Calculated properties

* YN (P63/mmc): r2SCAN meta-GGA (remark: without LO-TO splitting) highest zone-center phonon frequency 439 cm⁻¹
* GaAl2BN4 (P3m1): DFT-LDA hole mass (harmonic mean over directions) 0.758 m_e